{"formula": "trigonal Al2CdPt", "sg": "P-3m1", "case": "(10-10)-oriented surface, 3.6 Å thick film", "xc": "PBE", "remark": "doubtful: it includes the strain energy of another functional's geometry", "surface energy σ [J/m^2]": 0.99}
{"formula": "orthorhombic ordered PtGe0.5Si0.5", "sg": "Pmc2_1", "case": "(010)-oriented surface, 18.3 Å thick film", "xc": "PBE", "surface energy σ [J/m^2]": 1.59}
{"formula": "Cd5Se2Te3", "sg": "I-4m2", "case": "(100) surface, 9.0 Å film", "xc": "PET-OMAD-S (machine-learned potential)", "surface energy σ [J/m^2]": 0.27}
{"formula": "zinc-blende mercury(II) selenide", "case": "(110)-oriented surface, 6.6 Å thick film", "xc": "SevenNet-0 (machine-learned potential)", "surface energy σ [J/m^2]": 0.13}
{"formula": "zinc-blende aluminium arsenide", "sg": "F-43m", "case": "(110)-oriented surface, 10.0 Å thick film", "xc": "WC", "remark": "doubtful: it includes the strain energy of another functional's geometry", "surface energy σ [J/m^2]": 0.85}
{"formula": "K2NiF4-type CrO4Sr2", "case": "(001)-oriented surface, 12.5 Å thick film", "xc": "SevenNet-l3i5 (machine-learned potential)", "surface energy σ [J/m^2]": 0.54}
{"formula": "monoclinic As2GaIn2P", "sg": "Cm", "case": "(010)-oriented surface, 8.3 Å thick film", "xc": "WC", "remark": "doubtful: it includes the strain energy of another functional's geometry", "surface energy σ [J/m^2]": 0.64}
{"formula": "orthorhombic Al3NiPtTi", "sg": "Amm2", "case": "(010)-oriented surface, 5.8 Å thick film", "xc": "r2SCAN", "remark": "doubtful: it includes the strain energy of another functional's geometry", "surface energy σ [J/m^2]": 1.80}